Computed values

We ran PBEsol ΔSCF on r2SCAN+rVV10 geometries on a surface O atom (bonded to 2 Hf, and to C of the adsorbate; level with the adsorbate-free surface's top heavy atom) beside intact adsorbed dicobalt hexacarbonyl tert-butylacetylene on clean m-HfO2(-111) (areal coverage of 0.76 per square nanometer) (remark: its lab check passed, but had no case like this; at best metastable, as a reacted form is lower) and found that its O 1s binding energy (referenced to the vacuum level of the adsorbate-free surface, calibrated to one measured line) is 536.80 eV and its O 1s binding energy shift relative to the substrate peak is 1.14 eV.